DFT results

* Co3 Cs2 N2 S1 (space group No. 191): PET-OMat-S (machine-learned potential) volume 28.1 Å³/atom
* In1 Sb3 Te6, 2D form: r²SCAN (remark: doubtful: it includes the strain energy of another functional's geometry) formation energy -0.18 eV/atom
* Au1 Cl3 K2 (space group No. 164): PBE electron effective mass 0.56 m_e
* ordered Ga₀.₅Al₀.₅Sb (space group No. 160), -2% biaxial strain in the (0001) plane: LDA volume 27.2 Å³/atom
* S4 Se2 V1 W2, 2D form: PBE (remark: doubtful: it includes the strain energy of another functional's geometry) formation energy -0.73 eV/atom
* Cu1 Li2 Sn1 (space group No. 216), on the lattice of Li2AuSn: LDA density of states within about 0.2 eV of the Fermi level 0.282 states/eV per atom, mean Fermi velocity 9.409 10⁵ m/s
* Mg1 Se8 Y4 Zn1 (space group No. 216), at 1 GPa: PBE0@PBE calculated band gap 2.24 eV
* CuSbBiS (space group P4/nmm), at 3 GPa: PBEsol volume 20.8 Å³/atom